Simulation summary

| Compound | Space group | Case | Functional | Result | experiment |
|---|---|---|---|---|---|
| zinc blende cadmium(II) sulfide | F-43m, no. 216 | uniaxially strained by +0.5% along [001] | PBEsol on HSE06 bands + spin-orbit coupling | direction-averaged μe at 300 K 416.6 cm² V⁻¹ s⁻¹; electron mobility along the stress direction at 300 K 418.7 cm² V⁻¹ s⁻¹; mean electron mobility transverse to the applied stress at 300 K 415.5 cm² V⁻¹ s⁻¹; directionally averaged hole mobility at 300 K 29.43 cm² V⁻¹ s⁻¹; hole mobility along the stress direction at 300 K 28.74 cm² V⁻¹ s⁻¹; μp (⊥ stress, avg., 300 K) 29.77 cm² V⁻¹ s⁻¹ | unstrained CdS (sphalerite, F-43m): electron mobility = 20 cm²/(V s); unstrained CdS (wurtzite, P63mc): hole mobility = 50 cm²/(V s) (300 K) |
| TiPtSi | F-43m | - | PBEsol on HSE06 bands + spin-orbit coupling | direction-averaged μe at 300 K 238.6 cm² V⁻¹ s⁻¹; directionally averaged hole mobility at 300 K 64.92 cm² V⁻¹ s⁻¹ | - |
| ZnAlSbTe | R3m, no. 160 | - | PBEsol on HSE06 bands + spin-orbit coupling | direction-averaged μe at 300 K 1334 cm² V⁻¹ s⁻¹; electron mobility in the ab plane at 300 K 1330 cm² V⁻¹ s⁻¹; electron mobility along the c axis at 300 K 1341 cm² V⁻¹ s⁻¹; directionally averaged hole mobility at 300 K 292.4 cm² V⁻¹ s⁻¹; basal-plane μp at 300 K 366.1 cm² V⁻¹ s⁻¹; hole mobility parallel to c at T = 300 K 145.0 cm² V⁻¹ s⁻¹ | - |
| rhombohedral aluminium carbide | - | (11-20) in-plane biaxial strain of -0.75% | PBEsol on HSE06 bands + spin-orbit coupling | direction-averaged μe at 300 K 251.7 cm² V⁻¹ s⁻¹; electron mobility (strain-plane average, 300 K) 130.8 cm² V⁻¹ s⁻¹; electron mobility μe normal to the strain plane at 300 K 493.5 cm² V⁻¹ s⁻¹; directionally averaged hole mobility at 300 K 43.73 cm² V⁻¹ s⁻¹; hole mobility at 300 K averaged over directions in the strained plane 51.54 cm² V⁻¹ s⁻¹; hole mobility μ⊥ at 300 K (perpendicular to the strain plane) 28.12 cm² V⁻¹ s⁻¹ | - |